Computed values

## a-InGaZnO4 model prepared by cooling at 270 K/ps, O atom (neighbours Zn at 1.99 Å (which has 3 O), Ga at 1.99 Å (5 O), Ga at 2.05 Å (5 O), In at 2.20 Å (6 O); 2.74 Å from the defect) at an O vacancy (charge 0; the missing O was bonded to 1 Ga and 2 Zn; nearest metals Ga at 1.5 Å, Zn at 1.7 Å, Zn at 1.9 Å, Ga at 2.7 Å and Ga at 2.7 Å)
HSE06 ΔSCF on r2SCAN geometries results
remark: not checked against measurements; a learned potential made the glass; includes a lasting rearrangement of the glass
O 1s core-level binding energy shift relative to the O average in the defect-free film: 0.46 eV